First-principles data

When interstitial H at the interface between SiO₂ and Si₀.₇₅Ge₀.₂₅(001) strained to the Si lattice (host a-SiO₂, depth from interface 2: 1.9 Å, bonded neighbors: 1 O at q = +1, 1 Si at q = -1) is calculated with HISS (remark: one site in one model; shallow levels aren't counted; a lower state of another sort isn't counted; its depth differs with its charge), the equilibrium trap charge state with the Fermi level at Ev of Si₀.₇₅Ge₀.₂₅ is 1 e and the q(EF = E_CBM), Si₀.₇₅Ge₀.₂₅ is -1 e.